Ca4CdS5 in R3m; derived from DFT (r²SCAN); band gap of the r2SCAN starting point for G0W0: 2.49 eV